crystal & case & functional & remark & result \\
\hline
reaction Ru(CH3)Cp(CO)2* + O* → Ru(cyclo[CCHCHCHCH])(CH3)(CO)2* + OH* on Ru(0001) & - & optB88-vdW//rev-vdW-DF2 & the same calculation in rev-vdW-DF2 missed its lab check & barrier height from the separately adsorbed reactants 1.29 eV \\
capture of a free electron by vapor-phase GaCl2(NC4H8) with dissociation to GaCl2⁻ + NC4H8 & ligand: pyrrolidino & PBE0-D3(BJ)//ωB97X-D3(BJ) & not checked against measurements & thermodynamic threshold energy at 0 K -0.04 eV \\